Calculated properties

According to optB88-vdW on rev-vdW-DF2 geometries, an ordered monolayer of the phosphonic acid C11H25O3P (R-PO(OH)2 → RPO3H* + ½ H2, R = undecyl) on unmodified molybdenum (110) (4.77 molecules per nm², 1 per cell) (remark: not checked against measurements) has a ΔE_rxn per molecule (vs uncoated surface + gas, negative if favourable) of -4.16 eV. At the BEEF-vdW on rev-vdW-DF2 geometries level, an ordered monolayer of the amine C8H19N (R-NH2 → RNH2*, R = octyl) on bare (100) surface of TiN (3.2 molecules per nm², 2 per cell) (remark: not checked against measurements) shows a ΔE_rxn per molecule (vs uncoated surface + gas, negative if favourable) of -1.10 eV and a bare-surface work function Φ_0 of 3.15 eV. At the optB88-vdW on rev-vdW-DF2 geometries level, an ordered monolayer of the phosphonic acid C6H7O3P (R-PO(OH)2 → RPO3* + H2, R = phenyl) on bare Cu(100) (3.94 molecules per nm², 2 per cell) (remark: not checked against measurements) shows a ΔE_rxn per molecule (vs uncoated surface + gas, negative if favourable) of -1.86 eV. According to r²SCAN+rVV10 on rev-vdW-DF2 geometries, an ordered monolayer of the phosphonic acid C8H19O3P (R-PO(OH)2 → RPO3H* + H*, R = octyl, H* on a surface anion) on HfO₂(001) (monoclinic, clean surface) (2.53 molecules per nm², 2 per cell) (remark: not checked against measurements; protons moved, so the layer isn't quite the equation's product; includes a rearrangement of the surface) has a ΔE_rxn per molecule (vs uncoated surface + gas, negative if favourable) of -4.79 eV. According to BEEF-vdW on rev-vdW-DF2 geometries, an ordered monolayer of the thiol C11H22S (R-SH → RS* + H*, R = undec-10-enyl, H* on a surface anion) on bare Cu2O(111) (4.84 molecules per nm², 3 per cell) (remark: not checked against measurements; a non-stoichiometric surface may be more stable; the molecules pull a cation off the surface, and may etch it) has a ΔE_rxn per molecule (vs uncoated surface + gas, negative if favourable) of -2.02 eV. According to optB88-vdW on rev-vdW-DF2 geometries, an ordered monolayer of the alkyne C14H26 (R-C≡CH → RCC* + ½ H2, R = dodecyl) on unmodified cobalt (0001) (5.44 molecules per nm², 2 per cell) (remark: not checked against measurements) has a ΔE_rxn per molecule (vs uncoated surface + gas, negative if favourable) of -3.11 eV. At the rev-vdW-DF2 level, an ordered monolayer of the alkyne C8H6 (R-C≡CH → RCC* + ½ H2, R = phenyl) on bare Ru(0001) (3.17 molecules per nm², 1 per cell) (remark: not checked against measurements) shows a ΔE_rxn per molecule (vs uncoated surface + gas, negative if favourable) of -2.87 eV, a SAM formation energy per area vs the unfunctionalized surface and gas-phase precursor (favorable when negative) of -9.1 eV/nm² and a bare-surface work function Φ_0 of 5.35 eV. According to r²SCAN+rVV10 on rev-vdW-DF2 geometries, an ordered monolayer of the thiol C10H5F17S (R-SH → RS* + H*, R = 1H,1H,2H,2H-perfluorodecyl, H* on a surface anion) on bare α-Al2O3(0001) (2.56 molecules per nm², 1 per cell) (remark: not checked against measurements) has a ΔE_rxn per molecule (vs uncoated surface + gas, negative if favourable) of -2.78 eV. At the rev-vdW-DF2 level, an ordered monolayer of the silanetriol C12H12O3Si (O-H* + R-Si(OH)3 → O-Si(OH)2R* + H2O, R = biphenyl-4-yl) on α-quartz SiO₂(0001) slab with a geminal hydroxyl coverage of 9.7 OH/nm² (3.25 molecules per nm², 2 per cell) (remark: not checked against measurements; the silanes aren't cross-linked) shows a ΔE_rxn per molecule (vs uncoated surface + gas, negative if favourable) of -1.03 eV and a SAM formation energy per area vs the unfunctionalized surface and gas-phase precursor (favorable when negative) of -3.3 eV/nm². At the BEEF-vdW on rev-vdW-DF2 geometries level, an ordered monolayer of the amine C8H19N (R-NH2 → RNH2*, R = octyl) on bare W(110) (4.04 molecules per nm², 2 per cell) (remark: not checked against measurements) shows a ΔE_rxn per molecule (vs uncoated surface + gas, negative if favourable) of -1.20 eV and a bare-surface work function Φ_0 of 5.07 eV. According to optB88-vdW on rev-vdW-DF2 geometries, an ordered monolayer of the carboxylic acid C11H5F17O2 (R-COOH → RCOO* + H*, R = 1H,1H,2H,2H-perfluorodecyl, H* on a surface anion) on bare anatase TiO2(101) (3.45 molecules per nm², 2 per cell) (remark: not checked against measurements) has a ΔE_rxn per molecule (vs uncoated surface + gas, negative if favourable) of -2.49 eV. At the optB88-vdW on rev-vdW-DF2 geometries level, an ordered monolayer of the carboxylic acid C5H10O2 (R-COOH → RCOO* + H*, R = butyl, H* on a surface anion) on WO₃(001) (monoclinic, clean surface) (3.69 molecules per nm², 2 per cell) (remark: not checked against measurements; protons moved, so the layer isn't quite the equation's product) shows a ΔE_rxn per molecule (vs uncoated surface + gas, negative if favourable) of -1.75 eV. According to r²SCAN+rVV10 on rev-vdW-DF2 geometries, an ordered monolayer of the alkene C12H7F17 (Ge-H* + R-CH=CH2 → Ge-CH2CH2R*, R = 1H,1H,2H,2H-perfluorodecyl) on H–Ge(100)-2×1 (two H per dimer, one on each Ge) (3.13 molecules per nm², 2 per cell) (remark: not checked against measurements) has a ΔE_rxn per molecule (vs uncoated surface + gas, negative if favourable) of -2.29 eV. According to r²SCAN+rVV10 on rev-vdW-DF2 geometries, an ordered monolayer of the thiol C12H26S (R-SH → RS* + ½ H2, R = dodecyl) on unmodified silver (111) (3.97 molecules per nm², 2 per cell) (remark: not checked against measurements; without the metal adatoms that real thiolates bind) has a ΔE_rxn per molecule (vs uncoated surface + gas, negative if favourable) of -1.82 eV.